Computed values

At the WC level, In4Ni3 in C2/m shows a calculated band gap of 0.00 eV. At the r2SCAN meta-GGA level, Al2PSb in Pmn2_1 shows an elastic Debye temperature of 382.2 K. At the HISS level, NaCaLaF6 in P3 shows a calculated widest gap near the Fermi level of 10.73 eV and a calculated gap between filled and empty levels of 10.73 eV. According to vdW-DF2, the (010) surface of YPtAl in Pnma (8.7 Å film) has a calculated band gap of 0.00 eV. At the r²SCAN+D3(BJ) level, the (010) surface of Ga2Al3As5 in Cm (8.0 Å film) shows an ionization potential of 5.47 eV. According to DFT (PBEsol), AuLaO in R-3m has a volume of 20.5 Å³/atom. According to HSE06 hybrid DFT, RuLi2Na2O4 in C2/m (remark: not the ground state) has a calculated widest gap near the Fermi level of 2.265 eV, a calculated gap between filled and empty levels of 2.265 eV and a largest spin moment on one atom of 1.312 μB. According to DFT (PBEsol), Ti_{Zr} (site 1 of 2) in PdZrAs in P6_3/mmc (1/16 substitution) has a substitution energy of 1.06 eV. According to DFT (PBEsol), Ni2TaTiSi2 in Amm2 has a bulk modulus of 177 GPa. According to DFT-LDA, Cs2SeF4Cl2 in I4/m (remark: doubtful) has an electron effective mass of 3.06 m_e. At the DFT-LDA level, neutral Sb_{As} in In4PAs2Sb in P-42m (32-atom host supercell, chemical potentials taken from the elemental phases) (remark: doubtful: it includes the strain energy of another functional's geometry) shows a formation energy of 0.13 eV. At the r2SCAN meta-GGA level, neutral Zn_{Cd} (site 1 of 5) in ZnCd5Mg2S8 in Cm (32-atom supercell) shows a mean outward shift of the defect site's first shell of neighbours of -0.158 Å and a largest shift of a host atom of 0.163 Å. According to evGW0@r²SCAN, a substitutional vanadium impurity at the phosphorus site (site 1 of 5) in BeP2 (beryllium diphosphide) in C2/c (1/16 substitution) has a calculated widest gap near the Fermi level of 0.277 eV and a calculated gap between filled and empty levels of 0.277 eV. According to DFT (PBEsol), CdKRbSi in Amm2 has a formation energy of 0.00 eV/atom. At the DFT (PBEsol) level, the (001) surface plane of Sc3Se2S2 in C2/m (t_film = 19.1 Å) shows a density of states within about 0.2 eV of the Fermi level of 0.293 states/eV per atom. At the HSE06 hybrid DFT level, the (110) surface plane of Al4PtRh3 in P4/mmm (t_film = 10.4 Å) shows a calculated band gap of 0.00 eV. At the DFT (PBEsol) level, a (100)-oriented film of CoIr2Ru (approximately 8 Å in thickness, {110}-oriented with respect to the parent tetragonal axes) (remark: doubtful) shows a work function of 5.31 eV. According to HISS, neutral C_{i} in Zr4C3Si in P6_3/mmc (64-atom supercell) has a density of states within about 0.4 eV of the Fermi level of 0.180 states/eV per atom. According to optB88-vdW, a neutral Sn-on-Te antisite in HfSnS2Te2 in P-3m1 (24-atom cell) has a density of states within about 0.4 eV of the Fermi level of 0.487 states/eV per atom. At the PET-OMat-S (machine-learned potential) level, the (001) surface plane of Sn2Au2CuAg in Immm (t_film = 6.8 Å) shows a surface energy of 0.50 J/m2. At the r2SCAN meta-GGA level, the (010) surface plane of Cd5SSeTe3 in Cm (t_film = 4.4 Å) shows an electron affinity of 3.42 eV. At the AM05 level, In_{Zn} in a sheet of ZnSnS2 (1/8 substitution) (remark: doubtful) shows an ionization potential of 4.80 eV. According to MACE-MPA-0 (machine-learned potential), In3AlLa4O4 in I4mm has a volume of 23.4 Å³/atom. According to DFT-LDA, Li_{In} in L12 InAg3 (1/8 substitution) has a density of states within about 0.4 eV of the Fermi level of 0.289 states/eV per atom. At the LAK level, Zr2Te5S in Pm shows a density of states within about 0.4 eV of the Fermi level of 0.171 states/eV per atom. According to DFT-LDA, the (10-10) surface plane of Al2PtSr in R-3m (t_film = 9.9 Å) has a work function of 2.72 eV. At the vdW-DF level, Ga3CuIr4La2 in P-4m2 shows a density of states within about 0.4 eV of the Fermi level of 0.456 states/eV per atom. At the DFT (PBEsol) level, Au_{Pd} in Al3PdRh2 in P4/mmm (1/4 substitution) shows a density of states within about 0.4 eV of the Fermi level of 0.315 states/eV per atom. At the PET-OMAD-S (machine-learned potential) level, the (001) surface plane of MoMg3N3 in Cmcm (t_film = 6.7 Å) shows a surface energy of 0.91 J/m2. At the DFT (PBEsol) level, Ag3InGa2Se6 in C2/m shows a volume of 20.3 Å³/atom. According to r²SCAN+SOC, Zn_{Al} in AlNi2Ti in P6_3/mmc (1/8 substitution) has a substitution energy of 1.06 eV. At the DFT (PBEsol) level, Hf2Ti5C2N5 in P-1 shows a density of states within about 0.4 eV of the Fermi level of 0.319 states/eV per atom.